## LaScBr4Cl2 (space group Pm), +0.75% [001] uniaxial strain
PW91 results
calculated band-gap energy: 2.39 eV

## SiAs2 (space group Pa-3), using the SiP2 cell parameters
GGA-PBEsol results
bulk elastic modulus: 191 GPa

## rock-salt RbCl (space group Fm-3m)
RPBE results
effective mass of electrons: 0.47 m_e
expt.: electron mass 1.03 m_e (polaron mass, cyclotron resonance)

## ordered Mg0.25Zn0.75S (space group Cm)
PBE+D3 results
directional harmonic mean hole mass ⟨1/m_h*⟩⁻¹: 0.503 m_e